* Al (space group Fm-3m), (111) cleavage with Sb replacing Al atoms at the fracture plane, 3.63 Sb atoms/nm² (1 per 4 primitive surface cells), charge-neutral supercell, cleaved between atomic layers 2.30 Å apart: RPBE on rescaled r²SCAN geometries (remark: not checked against measurements) change in the rigid work of separation per Sb atom (from the pure crystal's) -0.74 eV, peak traction (in rigid separation, estimated at r2SCAN's peak opening) 7.78 GPa, relative change in the peak traction (from the pure crystal's, estimated at r2SCAN's peak opening) -28.0 %
* Co (space group P6$_3$/mmc), (0001) cleavage with Sb replacing Co atoms at the fracture plane, 4.78 Sb atoms/nm² (1 per 4 primitive surface cells), charge-neutral supercell, cleaved between atomic layers 1.98 Å apart: RPBE on rescaled PBEsol geometries (remark: not checked against measurements) change in the rigid work of separation per Sb atom (from the pure crystal's) -1.49 eV, peak traction (in rigid separation, estimated at PBEsol's peak opening) 22.2 GPa, relative change in the peak traction (from the pure crystal's, estimated at PBEsol's peak opening) -23.2 %